DFT results

formula, space group, case, method, remark, result
tetragonal Fe2PtPd(110) surface, No. 123, 3.8 Å slab, PBEsol, -, average nearest-neighbor distance 2.522 Å; film thickness measured between the outermost atomic centers 1.892 Å; minimum interatomic distance 2.448 Å
hexagonal RuI3, No. 193, "I_i[0], 24-atom supercell, I-rich conditions", r2SCAN+D3(BJ), "doubtful: the cells may differ in a second way, such as a distortion that only some of them made, so their differences needn't come from the stated change", formation energy 1.06 eV
orthorhombic Au3In2Sb(010) surface, No. 63, 11.1 Å slab, r2SCAN, -, average nearest-neighbor distance 2.791 Å; film thickness measured between the outermost atomic centers 9.875 Å; minimum interatomic distance 2.705 Å
Pd12AgSn3, P4/mmm, "neutral Ag-on-Sn antisite (site 1 of 2), 32-atom cell", r2SCAN, -, DOS within ~0.4 eV of EF 0.753 states/eV per atom
orthorhombic CaTi2O4, No. 63, "Mg_Ca, 1 out of 6", PET-MAD-S 1.6 (machine-learned potential), -, substitution energy E_sub 1.40 eV
orthorhombic Pt2B(010) surface, No. 58, 5.6 Å slab, HSE06, doubtful: it includes the strain energy of another functional's geometry, surface energy per unit area 2.09 J/m^2
monoclinic FeAsSe(001) surface, No. 14, 10.8 Å slab, r2SCAN+rVV10, -, electron affinity (EA) 5.03 eV
Sc4InC2S, P-6m2, "(11-20) surface, 5.0 Å film", r2SCAN, -, DOS within ~0.2 eV of EF 0.363 states/eV per atom
tetragonal K2NiBr5, No. 107, "V_Ni[0], 32-atom host supercell", HSE06, "doubtful: the run may have ended in a false, metastable or unconverged electronic or spin state", theoretical energy gap between occupied and unoccupied states 0.000 eV; largest atomic spin magnetic moment 1.403 Bohr magnetons
PtSTe, C2/m, "neutral O interstitial, 36-atom cell, from the pure elements", BEEF-vdW, doubtful: it includes the strain energy of another functional's geometry, formation energy -0.56 eV
MnAuAg, I4mm, "(110) surface, 7.1 Å film", r2SCAN, -, electron work function 4.42 eV
tetragonal Ga2Se2Te, No. 109, "Al_Ga, 12.5% Al-doped", HSE06, -, theoretical maximum bandgap in the neighbourhood of the Fermi energy 2.632 eV; theoretical energy gap between occupied and unoccupied states 2.632 eV
rhombohedral Zr2C(11-20) surface, No. 166, 8.3 Å slab, MS0, -, electron work function 2.97 eV
tetragonal Ta3Mo5, No. 107, -, HISS, -, DOS within ~0.4 eV of EF 0.427 states/eV per atom
monoclinic SnTeS4, No. 10, "nanosheet, 1 monolayer", rVV10, -, electron affinity (EA) 5.44 eV
cubic TiPdZnAl, No. 216, "V_Al[0], 32-atom host supercell", HSE06, -, DOS within ~0.4 eV of EF 0.290 states/eV per atom
InS, -, "Sn substituting for In in a sheet, 1 in 18", optB86b-vdW, -, theoretical maximum bandgap in the neighbourhood of the Fermi energy 1.316 eV; theoretical energy gap between occupied and unoccupied states 0.000 eV
hexagonal GdCuO2, No. 194, -, PBEsol, -, theoretical maximum bandgap in the neighbourhood of the Fermi energy 2.078 eV; theoretical energy gap between occupied and unoccupied states 2.078 eV
SnGe4SiN8, F-43m, "neutral N vacancy (next to 3 Ge and 1 Si), 28-atom cell", r2SCAN, -, theoretical energy gap between occupied and unoccupied states 0.000 eV; theoretical maximum bandgap in the neighbourhood of the Fermi energy 0.202 eV
TaNbN2, P321, "neutral Ta-on-Nb antisite (6-fold site), 36-atom cell, from the pure elements", r2SCAN+rVV10, -, formation energy -0.05 eV
orthorhombic Y2Co5Ni5, No. 47, -, r2SCAN, -, a-axis length 3.979 Å; b-axis length 4.766 Å; c 8.615 Å
tetragonal Cu2Ge, No. 129, -, WC, -, DOS within ~0.4 eV of EF 0.323 states/eV per atom
hexagonal Ag2V3S6Te(10-10) surface, No. 189, 14.1 Å slab, r2SCAN, -, DOS within ~0.2 eV of EF 0.290 states/eV per atom
andalusite (Al2SiO5), -, "Hg_Al (5-fold site), 1 out of 8", r2SCAN+rVV10, -, substitution energy E_sub 10.03 eV